We ran r2SCAN meta-GGA on the Sr-Rh-Cu compound SrRhCu (Imma) and found that its elastic constant (C11) is 117 GPa, its elastic constant (C12) is 64.4 GPa, its elastic constant (C13) is 74.5 GPa, its elastic constant (C22) is 154 GPa, its elastic constant (C23) is 70.0 GPa and its elastic constant (C33) is 123 GPa. When Mg3MnH7 (magnesium manganese hydride) (P6_3/mmc) is calculated with r2SCAN meta-GGA, the elastic constant (C11) is 128 GPa, the elastic constant (C12) is 23.9 GPa, the elastic constant (C13) is 36.1 GPa, the elastic constant (C33) is 190 GPa and the elastic constant (C44) is 52.6 GPa. We ran r2SCAN meta-GGA on BaIr4In2Sn4 (I-42m) and found that its bulk modulus is 122 GPa. We ran r2SCAN+rVV10 shifted to the HSE06 gap on TiHTeI (R3m) and found that its refractive index at 589 nm (across c) is 5.00 and its refractive index at 589 nm (along c) is 3.79. When the Sr-Au-In compound Sr2AuIn3 (Fmmm) is calculated with r2SCAN meta-GGA, the states at Fermi level with spin-orbit coupling is 0.39 per eV per atom. When LaNiSi (lanthanum nickel silicide) (P6_3/mmc) is calculated with r2SCAN meta-GGA, the volume is 20.6 Å³/atom. When Na4PoSe (P4/mmm) is calculated with r2SCAN+rVV10, the electrons per atom (filled shells, Po 6p) is 5.3, the band centre from the valence band top (filled shells, Po 6p) is -0.77 eV, the electrons per atom (filled shells, Se 4p) is 5.3 and the band centre from the valence band top (filled shells, Se 4p) is -1.19 eV. When Sr2Ag3InGe4 (strontium silver indium germanide) (P-4m2) is calculated with r2SCAN meta-GGA, the field gradient Vzz (Sr) is 2.57 ×10²¹ V/m², the field gradient's asymmetry (Sr) is 0.47, the quadrupole coupling size (Sr) is 19.0 MHz, the highest NQR line (Sr) is 3.11 MHz, the field gradient Vzz (In) is -5.08 ×10²¹ V/m² and the field gradient's asymmetry (In) is 0.00. When rock-salt magnesia is calculated with r2SCAN meta-GGA, the mean Bader charge (Mg) is 1.74 e and the mean Bader charge (O) is -1.74 e. We ran r2SCAN+rVV10 shifted to the HSE06 gap on Ag2PRb4Sb (Amm2) and found that its calculated onset above band gap is 0.50 eV, its onset of direct absorption at 10 per μm is 2.52 eV, its direct absorption at 589 nm is 0.46 per μm and its efficiency of an ideal solar cell 0.5 μm thick by direct absorption is 16.6 %. When FrBeCl3 (francium beryllium chloride) (C2/m) is calculated with r2SCAN + spin-orbit coupling, the valence spin splitting is 0.00 meV, the valence spin splitting coefficient α is 0.00 eV Å, the conduction spin splitting is 0.00 meV and the conduction spin splitting coefficient α is 0.00 eV Å. When the Y-Hf-Fe compound YHf2Fe9 (R-3m) is calculated with r2SCAN meta-GGA, the field gradient Vzz (Y) is 4.50 ×10²¹ V/m², the field gradient's asymmetry (Y) is 0.00, the field gradient Vzz (Hf) is 4.45 ×10²¹ V/m², the field gradient's asymmetry (Hf) is 0.00, the quadrupole coupling size (Hf) is 363 MHz and the highest NQR line (Hf) is 77.7 MHz.